Computed values

Fe$_6$CoNi$_3$ (Amm2)
functional: DFT (PBEsol)
remark: doubtful: the cell and its end members may not have kept one structure
energy of mixing from Fe3Co2 and Fe3Ni2 in the Fmmm structure: 19.56 meV/atom

Fe6Co3Ni (Amm2)
functional: DFT (PBEsol)
remark: doubtful: the cell and its end members may not have kept one structure
energy of mixing from Fe3Co2 and Fe3Ni2 in the Fmmm structure: 25.47 meV/atom